Calculated properties

Formula & Space group & Case & Functional & Thermopower at n = 10¹⁹ cm⁻³ and T = 900 K within the constant scattering time approximation [μV/K] & m*$_{cond}$ (10¹⁹ electrons/cm³, 900 K) [m0] & n-type complexity factor N$_{v}$*K* at 900 K and n = 10¹⁹ cm⁻³ & Maximum n-type power factor at 900 K (τ = 10 fs) [μW/(cm K²)] & n-type PF_max (best axis, 900 K, τ = 10 fs) [μW/(cm K²)] & Thermoelectric power factor (PF) anisotropy ratio, best/worst axis, with electron doping optimized for the best axis (T = 900 K) \\
\hline
RbSn3Sb3 & Pnma & temperature: 900, bands: hse06, doping: 19 & Boltzmann transport at a constant relaxation time (r²SCAN's bands fitted to HSE06's, with spin-orbit coupling) & -462 & 0.62 & 2.9 & 49.1 & 118.7 & 10.0 \\
cubic Cu$_{3}$TaTe$_{4}$ & P$\bar{4}$3m & temperature: 900, bands: hse06, doping: 19 & Boltzmann transport at a constant relaxation time (r²SCAN's bands fitted to HSE06's, with spin-orbit coupling) & -538 & 1.52 & 1.7 & 37.5 & 37.5 & 1.0 \\
tetragonal Zn$_{2}$BiSb$_{3}$ & P4$_{1}$ & temperature: 900, bands: hse06, doping: 19 & Boltzmann transport at a constant relaxation time (r²SCAN's bands fitted to HSE06's, with spin-orbit coupling) & -478 & 0.68 & 2.9 & 42.9 & 57.9 & 4.5 \\